DFT results

Task: estimate the ωB97M-V/SMD//B3LYP-D4 with no outer waters result for aqueous [Fe(C3H2O4)(OH)(H2O)3] (octahedral, sextet, ligand bound by 2 carboxyl O; ligand, in any protonation state: malonate).
Answer: min. WBI, Fe–O(ligand carboxyl) 0.32, largest iron–carboxyl oxygen Wiberg bond order 0.34, Fe-OH bond order (Wiberg) 0.60, lowest Wiberg index between iron and an aqua ligand 0.14 and highest Wiberg bond index (WBI) between Fe and a coordinated water molecule 0.18

Task: estimate the ωB97M-V//ωB97X-D3(BJ) result for gaseous PH(OH) (name: hydrido(hydroxo)phosphorus) (remark: not checked against measurements).
Answer: vertical ionization energy 8.36 eV, IP_ad 8.20 eV, vertical first electron affinity 0.39 eV, adiabatic electron affinity (EA_a) 0.73 eV and anion vertical electron detachment energy (VEDE) 1.03 eV

Task: estimate the PBE0-D3(BJ)/SMD//B3LYP-D4 result for the GeH2(GeH3)-H + HO2⁻ reaction (aqueous Ge–H oxidation, Ge cluster model) (3 extra explicit waters, c(etchant) = 1 mol/L, oxidation in one step) (remark: this method missed its lab check; B3LYP-D4 and ωB97M-V disagree, so the saddle may be misplaced; ωB97M-V's barriers for Ge and SiGe are far above those from measured etch rates).
Answer: Gibbs free energy barrier at 25 °C (largest rise from the reactants or any preceding minimum) 113.8 kJ/mol and log₁₀(k_TST/s⁻¹) per bond (25 °C, [etchant] = 1 M) -7.1

Task: estimate the HSE06 on r2SCAN geometries result for an In atom (bonded to 6 O; to 5 O without the defect; 2.63 Å from the defect) at interstitial H (charge +1; as a hydroxyl; nearest metals Ga at 2.4 Å, In at 2.6 Å, In at 2.7 Å, In at 3.0 Å and Ga at 3.3 Å) in amorphous indium gallium zinc oxide with an atomic ratio of In:Ga:Zn = 2:2:1 (remark: such values missed their lab check, which had only other elements; a learned potential made the glass; includes a lasting rearrangement of the glass).
Answer: ¹¹⁵In NMR quadrupolar coupling parameter C_Q 259 MHz

Task: estimate the rev-vdW-DF2//r2SCAN+rVV10 result for tetrakis(dimethylamido)titanium adsorbed on a full inhibitor layer of bis(dimethylamino)dimethylsilane (bound by SiMe2(NMe2)2 → SiC6H17N2* + ½ H2; 1.9 per nm²), less one molecule per cell, on bare ruthenium(0001) (lateral cell area: 1.57 nm²) (remark: not checked against measurements; it binds more strongly between the inhibitors).
Answer: molecular adsorption energy (negative if bound) -1.00 eV

Task: estimate the r2SCAN+rVV10 result for the Hf precursor TDMAH adsorbed on a bare (110)-oriented W substrate (non-dissociative adsorption, θ = 0.88 nm⁻²) (remark: this method missed its lab check; at best metastable, as a reacted form is lower in r2SCAN+rVV10).
Answer: energy of adsorption, negative when adsorption is favorable -4.01 eV

Task: estimate the r2SCAN ΔSCF on r2SCAN+rVV10 geometries result for a surface Ti atom (bonded to H and 3 O, and to 2 Cl and Mo of the adsorbate; 0.8 Å above the adsorbate-free surface's top heavy atom) beside intact adsorbed MoCl5 on TiN(111), with a full layer of O in the places of the next N, and H on one O in three (coverage 1.08 per nm²) (remark: its lab check passed, but had no case like this; an idealized termination; may be in another magnetic state; a bond of the surface opens; may include a change of magnetic state).
Answer: ΔBE(Ti 2p3/2) vs. the substrate peak 0.16 eV and screening component of the substrate-referenced titanium 2p3/2 binding-energy shift -1.30 eV

Q: What does r2SCAN+rVV10 + spin-orbit coupling give for H adatom on free-standing monolayer 2H-WS2 (remark: such values missed their lab check)?
A: The trap level Et − Ev (0/-1) is 1.64 eV, the trap depth Ec − Et (0/-1) is 0.08 eV and the (0/-1) charge transition level relative to the vacuum level is -4.09 eV.

Task: estimate the transition-state theory on r2SCAN+rVV10 result for the reaction O-[C4H12NSi]* + Hf(OtBu)4 → O-Hf(OtBu)3* + [C4H12NSi]OtBu (Hf(OtBu)4 = tetrakis(tert-butoxo)hafnium) at a full inhibitor layer of bis(dimethylamino)dimethylsilane (bound by SiMe2(NMe2)2 + H* → SiC4H12N* + C2H7N; 2.1 per nm²), less one molecule per cell, on amorphous SiO2 with 4.1 OH per nm² (1.45 nm² cell, gas at 10 Pa) (remark: not checked against measurements; crowded by its periodic images; from a constrained structure, not a true saddle; one patch of a glass that a learned potential made; the reference layer relaxed to a lower form; the slab has a lower form; with estimated vibrations).
Answer: log10 of the prefactor of the reaction from the adsorbed state in s⁻¹ at 250 °C 11.6 and log10 k_fwd (k_fwd in s⁻¹, adsorbed reactant) at 250 °C -7.0

Task: estimate the rev-vdW-DF2 result for CHCHC* → CHC* + CH* on Mo(110) (remark: this method missed its lab check).
Answer: energy barrier for the surface reaction from the adsorbed initial state 0.38 eV

Task: estimate the PBEsol ΔSCF on r2SCAN geometries result for a H–H defect pair (H(i)–H(i)) in alpha-CaF2 (charge 0, atom: F with 4 Ca at 2.33 to 2.39 Å, 2.0 Å from the defect) (remark: such values missed their lab check, which had only other elements).
Answer: F 1s core-level binding energy shift from the defect-free crystal -0.02 eV

Task: estimate the PBEsol + Boltzmann transport with electron-phonon scattering result for half-Heusler NiZnSb (remark: the same calculation in r2SCAN missed its lab check on Hall coefficients for a constant mean free path).
Answer: ordinary low-field Hall coefficient RH at 295 K (negative for electrons) 1.27 ×10⁻¹⁰ m³/C and phonon-limited Hall mobility μH at 295 K 17 cm2/V·s